Simulation summary

formula	case	method	remark	log10(θ) at adsorption-desorption equilibrium for the intact molecule, 250 °C, reactions ignored
a-HfO2 (6.7 OH/nm²)	HfCl4 adsorbed on a full inhibitor layer of isopropanol (bound by iPrOH + OH* → C3H7O* + H2O; 5.0 per nm²), 1.19 nm² cell, gas at 10 Pa	transition-state theory on HSE06-D3(BJ)//r2SCAN+rVV10	not checked against measurements; one patch of a glass that a learned potential made; with estimated vibrations	-7.9
a-SiO2 (4.1 OH/nm²)	tetrakis(dimethylamido)hafnium adsorbed on a full inhibitor layer of octylphosphonic acid (bound by OctPO3H2 + OH* → PC8H18O3* + H2O; 4.1 per nm²), less one molecule per cell,, 1.45 nm² cell, gas at 10 Pa	transition-state theory on optB88-vdW//r2SCAN+rVV10	not checked against measurements; one patch of a glass that a learned potential made; the reference layer relaxed to a lower form; the slab has a lower form; with estimated vibrations	-5.4